Crystal	Space group	Theory	V/N [Å³/atom]
Pt3Ni2CuAl6	Cmmm	r2SCAN	13.4